{"compound": "single Rh adatom on a pseudomorphic Rh bilayer on the Cu(111) surface", "method": "r2SCAN+rVV10", "remark": "not checked against measurements; a lower route may have been missed; the adatom is partly embedded, or the surface buckles under it; probably depends on the cell's size; the slab's magnetism may be an artefact; the added element's arrangement is assumed", "lowest-barrier direction's hop activation energy [eV]": 0.239, "second-lowest directional hopping barrier for surface diffusion [eV]": 0.353}
{"compound": "amorphous InGaZnO_x (In/Ga/Zn molar ratio 2/1/3)", "system": "In atom (bonded to 3 O and 1 H; to 4 O without the defect; 1.88 Å from the defect) at an O vacancy holding one H (charge +1; as H on metal; the missing O was bonded to 2 In and 2 Zn; nearest metals Zn at 2.0 Å, In at 2.1 Å, In at 2.4 Å, Zn at 2.5 Å and Zn at 3.5 Å)", "method": "HSE06 on r2SCAN geometries", "remark": "such values missed their lab check, which had only other elements; a learned potential made the glass", "¹¹⁵In NMR quadrupolar coupling parameter C_Q [MHz]": 254}
{"compound": "tellurium-doped P6₃mc InN with 2.78% substitution on the nitrogen sublattice (8.9×10²⁰ dopant atoms/cm³)", "system": "periodic array of neutral dopants, at the undoped r2SCAN lattice, no spin-orbit coupling", "method": "HSE06 on r2SCAN geometries", "remark": "not checked against measurements", "M_rms·V_cell for dopant scattering of electrons (q = 0.55 Å⁻¹, states 1.44 eV from Ec) [eV Å³]": 61}
{"compound": "H:Si0.5Ge0.5(100)-(2×1) with both atoms of every dimer singly H-terminated", "system": "Cl atom (in Cl3Ti; bonded to Ti; one of 3 alike) of the adsorbed product of the step Si-H* + TiCl4 → Si-TiCl3* + HCl, coverage 0.82 per nm²", "method": "PBEsol ΔSCF on r2SCAN+rVV10 geometries", "remark": "its lab check passed, but had no case like this; one random arrangement of the alloy; the product may have lower forms; less sure, as electrons probably drifted into a level that the hole pulls down", "BE(Cl 2p3/2) relative to E_vac of the surface prior to adsorption (single-line experimental calibration) [eV]": 203.78}
{"compound": "hexagonal BN", "system": "pair made of C substituting for B and the H interstitial, at the measured lattice, charge +1, spin 1/2, about C3v symmetry, nucleus: B with 3 N at 1.44 to 1.47 Å, 2.37 Å from the atom with the most spin, mean of 3 alike", "method": "HSE", "remark": "this charge is never the stable one", "¹¹B quadrupolar coupling constant CQ [MHz]": 3.69, "quadrupole asymmetry parameter": 0.18, "Voronoi spin population of the atom [electrons]": 0.003}
{"compound": "the aqueous cleavage of the Si-Si bond of Si(SiH3)F2-SiH3 (a cluster model of silicon) by HF2⁻ with NH4⁺", "system": "3 further explicit waters, etchant at 1 mol/L, its parts already together, associative path", "method": "ωB97M-V/C-PCM//B3LYP-D4", "remark": "this method missed its lab check; rough, as its top isn't a saddle; B3LYP-D4 and ωB97M-V disagree, so the saddle may be misplaced", "log10 of the Eyring rate constant per bond (s⁻¹) at 25 °C and 1 M preassociated etchant": 0.6}
{"compound": "zinc-blende SiC", "system": "pair made of P substituting for Si and the H interstitial, 3C polytype, charge 0, C3v symmetry, atom: the defect's H, with 1 P, 3 Si and 3 C as neighbours", "method": "r²SCAN", "remark": "the defect has a further local mode, which wasn't calculated", "largest eigenvalue of the on-site force-constant matrix (all other atoms held fixed) [eV/Å²]": 7.54, "self-force constant along the middle principal axis with the rest of the lattice frozen [eV/Å²]": 7.47, "self-force constant along the softest principal axis with the rest of the lattice frozen [eV/Å²]": 6.63, "harmonic zero-point energy difference (H minus D) [meV]": 75}
{"compound": "interstitial O near the interface of SiO2 on the polar faces of 4H-SiC (model 3)", "system": "4.6 Å into the 4H-SiC from interface 1, the Si face, (0001), of 4H-SiC against SiO2, bonded to 1 C + 1 Si at charge 0, bonded to 3 Si at charge -2", "method": "HISS", "remark": "one site in one model; the same calculation in HSE06 missed its lab check", "Fermi level above the 4H-SiC VBM at which charge states 0 and -2 have equal formation energy [eV]": 3.19}
{"compound": "hydroxylated m-HfO2(-111) with terminal and bridging OH coverages of 2.3 and 2.3 nm⁻²", "system": "C atom (in C12H14Hf; bonded to 3 C and Hf; C-C 1.41 to 1.49 Å, C-Hf 2.61 Å) of the adsorbed product of the step O-H* + O-Hf(MeCp)2(OMe)* → (O)2Hf(MeCp)2* + MeOH (earlier: Hf(MeCp)2Me(OMe) binds at O-H and loses Me as CH4), coverage 0.76 per nm²", "method": "PBEsol ΔSCF on r2SCAN+rVV10 geometries", "remark": "not checked against measurements; the product may have lower forms", "core-level C 1s binding-energy shift (relative to C bonded to 3 C and Hf in gaseous Hf(MeCp)2Me(OMe)) [eV]": 0.04}
{"compound": "(001)-oriented polar orthorhombic Hf0.5Zr0.5O2 (space group Pca2_1) between short-circuited (110)-oriented molybdenum electrodes", "system": "8 cation planes thick, ordered alloy, bcc Mo strained to fit the film, abrupt single-domain model, polarization counted from cubic fluorite, with 1/2 O removed and 1/2 F added for each outermost cation at its top interface, polarized toward the top interface", "method": "RPBE on r2SCAN+rVV10 geometries", "remark": "not checked against measurements", "top-interface n-type SBH change from its stoichiometric value [eV]": 0.13}
{"compound": "a-In-Ga-O (cation ratio In:Ga = 1:1)", "system": "In atom (neighbours O at 2.17, 2.17, 2.20, 2.21, 2.22 and 2.30 Å; nearest metal Ga at 3.09 Å), defect-free, quenched sample 8", "method": "LAK ΔSCF on r2SCAN geometries", "remark": "not checked against measurements; a learned potential made the glass", "In 3d core-level binding energy shift relative to the In average in the defect-free film [eV]": -0.16}
{"compound": "uncovered (111) face of rhodium", "system": "band of the in-plane vibration of H bonded to three Rh (the higher in wavenumber of 2 such; one mode per cell) at the reacting site before the step Br* + H* → HBr (earlier: HBr dissociates at a bond to H), 1.0 nm² cell", "method": "rev-vdW-DF2", "remark": "not checked against measurements", "IR intensity per cell from the dynamic dipole normal to the surface [km/mol]": 0.0}
{"compound": "InGaZnO4 (space group R3m) with 1.56% I substitution on the O sublattice (7.7×10²⁰ cm⁻³)", "system": "crystal with Ga and Zn in separate layers, periodic array of neutral dopants, site beside 1 Ga and 3 Zn, at the undoped r2SCAN lattice, no spin-orbit coupling", "method": "LAK on r2SCAN geometries", "remark": "the same calculation in HSE06 missed its lab check", "c-axis optical effective mass of the undoped host at the same electron density in the rigid-band approximation [mₑ]": 0.400, "Drude effective mass transverse to the c axis of the dopant-free host with the same number of electrons in rigid bands [mₑ]": 0.391}
{"compound": "bare TiN(100) surface", "system": "ordered monolayer of the alkyne C8H6 (R-C≡CH → RCC* + ½ H2, R = phenyl)", "method": "rev-vdW-DF2", "remark": "this kind of calculation missed its lab check", "packing density with the lowest energy per molecule among 3.2, 3.74 and 4.48 [molecules/nm²]": 3.20}
{"compound": "bixbyite In2O3", "system": "Ir substituting for In, charge +1, spin 1/2, on the In site with 6 O at a mean 2.18 Å, about Ci symmetry, nucleus: In with 6 O at 2.11 to 2.29 Å, 3.35 Å from the atom with the most spin, mean of 2 alike", "method": "PBEsol on HSE06 geometries", "remark": "the sign means little, as η is near 1", "e²Qq/h of ¹¹⁵In [MHz]": -144}
{"compound": "amorphous In-Ga oxide (In:Ga = 1:2)", "system": "O atom (bonded to 3 Ga at 1.86 to 1.89 Å), defect-free, quenched sample 4", "method": "LAK on r2SCAN geometries", "remark": "such values missed their lab check; a learned potential made the glass", "oxygen-17 quadrupolar coupling C_Q [MHz]": 6.71}
{"compound": "bare rutile SnO2(110)", "system": "reaction Sn* + 2 Zn(CH3)2(g) → [2 Zn in Sn's place]* + Sn(CH3)4(g) at a top Sn atom (originally bonded to 5 O), 1.29 nm² cell", "method": "HSE06-D3(BJ)//r2SCAN+rVV10", "remark": "not checked against measurements; sensitive to the slab's thickness", "calculated reaction energy of the conversion reaction [eV]": -2.08}
{"compound": "otherwise adsorbate-free InAs(110) surface", "system": "reaction AsH2* → AsH* + H* (decomposition of an adsorbed fragment; the group's H moves to a surface As atom that is three or more bonds from its site) at two bonded surface atoms (In-AsH2 and As-H), 1.57 nm² cell", "method": "transition-state theory on ωB97M-V//r2SCAN+rVV10", "remark": "r2SCAN+rVV10 missed its lab check on barriers; a higher saddle may lie on the way; the surface rearranged as it relaxed", "log10 of the rate coefficient for crossing the barrier, in s⁻¹, at 400 °C": -0.8, "log10 of the rate coefficient for crossing the barrier, in s⁻¹, at 550 °C": 1.4, "log10 of the rate coefficient for crossing the barrier, in s⁻¹, at 700 °C": 3.0}
{"compound": "CH2OH adsorbed on Ru(10-15) precovered with 2.2 tmm per nm²", "system": "1.35 nm² cell, tmm: trimethylenemethane", "method": "r2SCAN+rVV10//rev-vdW-DF2", "remark": "the same calculation in rev-vdW-DF2 missed its lab check on clean surfaces; the layer rearranges into a lower form than its reference; the search may have missed a lower arrangement of the layer", "E_form (ref. CH4(g), H2O(g), H2(g)) [eV]": 0.76, "change in adsorption energy relative to the clean surface (positive = weaker binding) [eV]": 0.45}
{"compound": "oxygen vacancy in 4:1:1 amorphous In-Ga-Sn oxide (In:Ga:Sn cation ratio)", "system": "mean over sites", "method": "HSE", "remark": "a learned potential made the glass; probably too shallow; leaves out levels buried in the valence band, so may be too shallow; some of its traps are shallow in r2SCAN, and may ionise in a larger cell", "position of the filled Kohn-Sham defect state relative to the CBM, q = 0 [eV]": -0.91}
{"compound": "wurtzite AlN", "space_group": "P63mc", "system": "S on N's site, charge 0, spin 1/2, about Cs symmetry, nucleus: Al with 4 N at 1.88 to 1.91 Å, 3.26 Å from the atom with the most spin", "method": "r2SCAN on HSE06 geometries", "remark": "the isotropic part lacks core polarization", "isotropic component of the aluminum-27 hyperfine interaction [MHz]": 49.0, "axial part b of the aluminum-27 hyperfine interaction (A∥ = A_iso + 2b) [MHz]": 1.41}
{"compound": "a-Ga-Zn-O (cation ratio Ga:Zn = 1:1)", "system": "Ga atom (bonded to 4 O and 1 H; to 4 O without the defect; 2.14 Å from the defect) at interstitial H (charge -1; as H on metal; nearest metals Zn at 1.6 Å, Ga at 2.1 Å, Ga at 2.4 Å, Zn at 3.0 Å and Zn at 3.1 Å)", "method": "HSE06 on r2SCAN geometries", "remark": "such values missed their lab check; a learned potential made the glass; usually not the lowest form at this charge", "⁷¹Ga C_Q [MHz]": -21.2}
{"compound": "aqueous cleavage of the Si-N bond of Si(OSi(OH)3)(OH)2-NHSiH3 (a cluster model of nitride with silica on it) by HF with HCl", "system": "3 further explicit waters, etchant at 1 mol/L, its parts already together, associative path", "method": "PBE0-D3(BJ)/SMD//B3LYP-D4", "remark": "this method missed its lab check; the change with temperature is unreliable; ωB97M-V's Si-N barriers are far below those from measured etch rates", "log10 of the Eyring rate constant per bond (s⁻¹) at 80 °C and 1 M preassociated etchant": 8.9}
{"compound": "the aqueous cleavage of the Si-C bond of Si(OH)-CH2 at a corner of the cage Si4(CH2)6, whose other corners bear H (a cluster model of SiC) by acid hydrolysis with H3O⁺", "system": "3 further explicit waters, etchant at 1 mol/L, an alternative to the lowest path found, direct path with no adduct", "method": "PBE0-D3(BJ)/SMD//B3LYP-D4", "remark": "this method missed its lab check; probably too high, as the hydronium must stay beside the bond", "ΔG‡ at 25 °C (maximum rise in G from the reactants or any prior minimum) [kJ mol⁻¹]": 161.0}